| formula | symmetry | method | result |
|---|---|---|---|
| CaZnAsF | P4/nmm, No. 129 | hybrid DFT (HSE06) | computed direct gap Eg^dir 1.94 eV; computed electronic band gap Eg with SOC included 1.86 eV |
| MgFeGe2O6 | C2/c | hybrid DFT (HSE06) | computed direct gap Eg^dir 1.79 eV |
| Mn₂SnCl₆ | P3̄1m, No. 162 | hybrid DFT (HSE06) | computed direct gap Eg^dir 4.07 eV; computed electronic band gap Eg with SOC included 3.89 eV |
| K₃Tl₃ZnF₈ | R3̄m, No. 166 | hybrid DFT (HSE06) | computed direct gap Eg^dir 4.73 eV; computed electronic band gap Eg with SOC included 4.52 eV; computed Eg^dir (with SOC) 4.52 eV |
| Ba₂PuHfN₄ | P4mm, No. 99 | hybrid DFT (HSE06) | computed direct gap Eg^dir 1.57 eV |
| C₂₂H₁₂S₂ | P1, No. 1 | hybrid DFT (HSE06) | computed direct gap Eg^dir 1.95 eV; computed electronic band gap Eg with SOC included 1.88 eV |
| C₄H₈Cl₃GaO | P2₁/m, No. 11 | hybrid DFT (HSE06) | computed direct gap Eg^dir 6.65 eV; computed electronic band gap Eg with SOC included 6.56 eV |
| Ba₅Mg₂Sb₅F | Cmcm, No. 63 | hybrid DFT (HSE06) | computed direct gap Eg^dir 0.37 eV; computed electronic band gap Eg with SOC included 0.29 eV; computed Eg^dir (with SOC) 0.29 eV |